Calculated properties

crystal, space group, system, method, distance from Sn to Zn (the 4 nearest Zn) [Å], stretching force constant between Sn and Zn (the 4 nearest Zn) [eV/Å²]
ZnTe, F-43m, "Sn on Te's site, charge -2", DFT (PBEsol), 2.50, 7.1